Simulation summary

We ran DFT-PBEsol on chalcopyrite CuGaSe2 (under biaxial strain of -0.8% in the (001) plane) and found that its out-of-plane strain ε_⊥ for the (001) orientation is 0.966 %.
When rutile MgF2 (under biaxial strain of -2.4% in the (001) plane) is calculated with DFT-PBEsol, the out-of-plane strain ε_⊥ for the (001) orientation is 1.673 %.
When tetragonal RbKBrI (P4/mmm) (under biaxial strain of +3.6% in the (001) plane) is calculated with DFT-PBE, the out-of-plane strain ε_⊥ for the (001) orientation is -1.095 %.
When tetragonal PbSn5O6 (P4mm) (under biaxial strain of +3% in the (001) plane) is calculated with rev-vdW-DF2, the out-of-plane strain ε_⊥ for the (001) orientation is -2.872 %.
We ran DFT-PBE on HfZrSi2O8 (I-4m2) (+0.8% biaxial strain in the (001) plane) and found that its out-of-plane strain ε_⊥ for the (001) orientation is -0.489 %.
We ran DFT-PBE on CsRbCl2 (P4/mmm) (-1% biaxial strain in the (001) plane) and found that its out-of-plane strain ε_⊥ for the (001) orientation is 0.329 %.
We ran DFT-PBE on tetragonal CoNiSi4 (P4/mmm) (under biaxial strain of -3.6% in the (001) plane) and found that its out-of-plane strain ε_⊥ for the (001) orientation is 4.673 %.
When LaBiAl2O6 (I-42m) (-0.75% biaxial strain in the (001) plane) is calculated with DFT-PBE, the out-of-plane strain ε_⊥ for the (001) orientation is 0.663 %.
We ran DFT-PBEsol on tetragonal ScInSe3 (I-4m2) (under biaxial strain of -3% in the (001) plane) and found that its out-of-plane strain ε_⊥ for the (001) orientation is 1.476 %.
When Sr2RuNbO6 (P4/mmm) (-1.5% biaxial strain in the (001) plane) is calculated with DFT-PBE, the out-of-plane strain ε_⊥ for the (001) orientation is 0.728 %.
When CaCu2O4 (I41/a) (-4.5% biaxial strain in the (001) plane) is calculated with DFT-r2SCAN, the out-of-plane strain ε_⊥ for the (001) orientation is 2.379 %.
When tetragonal HfZr3O8 (P-4m2) (under biaxial strain of +3% in the (001) plane) is calculated with DFT-PBE, the out-of-plane strain ε_⊥ for the (001) orientation is -1.026 %.
We ran DFT (LDA) on tetragonal TaTiN2 (P4/mmm) (under biaxial strain of +1.6% in the (001) plane) and found that its out-of-plane strain ε_⊥ for the (001) orientation is -0.489 %.
We ran DFT-PBE on tetragonal GaAl2PAs2 (I-4m2) (under biaxial strain of +1% in the (001) plane) and found that its out-of-plane strain ε_⊥ for the (001) orientation is -0.947 %.
When tetragonal Pb2TiNbO6 (P4/mmm) (under biaxial strain of -1.5% in the (001) plane) is calculated with DFT-PBE, the out-of-plane strain ε_⊥ for the (001) orientation is 1.185 %.
When tetragonal SrAgNiAs2 (I-4m2) (under biaxial strain of +1% in the (001) plane) is calculated with DFT-PBEsol, the out-of-plane strain ε_⊥ for the (001) orientation is -1.224 %.
We ran PBE+D3(BJ) on tetragonal LiCuBr2 (P-4m2) (under biaxial strain of +1.5% in the (001) plane) and found that its out-of-plane strain ε_⊥ for the (001) orientation is -2.745 %.
When Ba2SnTiO6 (P4/mmm) (+1.6% biaxial strain in the (001) plane) is calculated with DFT-PBE, the out-of-plane strain ε_⊥ for the (001) orientation is -1.063 %.
We ran DFT-PBEsol on tetragonal ZrTiN2 (P4/mmm) (under biaxial strain of -2.4% in the (001) plane) and found that its out-of-plane strain ε_⊥ for the (001) orientation is 0.864 %.
We ran DFT-PBE on tetragonal Cs2ClBr (P4mm) (under biaxial strain of -1% in the (001) plane) and found that its out-of-plane strain ε_⊥ for the (001) orientation is 0.388 %.
When orthorhombic Pb2ZrTiO6 (Amm2) (under biaxial strain of -1.5% in the (001) plane) is calculated with DFT-PBE, the out-of-plane strain ε_⊥ for the (001) orientation is 5.462 %.
When rutile TiO2 (under biaxial strain of -3% in the (001) plane) is calculated with DFT-PBEsol, the out-of-plane strain ε_⊥ for the (001) orientation is 2.244 %.
When tetragonal AgInFe2Te4 (I-42m) (under biaxial strain of -1.5% in the (001) plane) is calculated with DFT-PBEsol, the out-of-plane strain ε_⊥ for the (001) orientation is 2.253 %.
We ran DFT-PBEsol on PtH4 (I41md) (+1% biaxial strain in the (001) plane) and found that its out-of-plane strain ε_⊥ for the (001) orientation is -1.511 %.